First-principles data

When a Cl atom (bonded to Al of the surface; one of 3 alike) of reacted PCl3 (split into P (on O) and 3 × Cl (on Al)) on clean (0001) face of Al2O3 in the alpha phase (coverage = 0.73/nm2) is calculated with PBEsol ΔSCF on r2SCAN+rVV10 geometries (remark: not checked against measurements; other products may be lower), the Cl 2p3/2 core-level shift (CLS) from the line of Cl bound to P in gas-phase PCl3 is -2.91 eV.
When a Cl atom (in ClMoO; bonded to Mo, and to Mo of the surface) of reacted MoOCl4 (split into ClMoO (on Mo) and 3 × Cl (on Mo)) on clean Mo(110) (coverage = 0.89/nm2) is calculated with RPBE ΔSCF on r2SCAN+rVV10 geometries (remark: not checked against measurements; other products may be lower), the chemical shift of the chlorine 2p3/2 binding energy relative to chlorine bonded to molybdenum in MoOCl4 vapour, corrected by adding the work function of the adsorbate-free surface is -2.35 eV.